Computed values

We ran r2SCAN+rVV10 on bis(cyclopentadienyl)ruthenium adsorbed on a full inhibitor layer of pyridine (bound by pyridine → C5H4N* + ½ H2; 4.7 per nm²), less one molecule per cell, on clean Cu(111) (1.48 nm² supercell) (remark: not checked against measurements) and found that its adsorption energy for molecular (undissociated) adsorption, negative if favourable is -0.71 eV.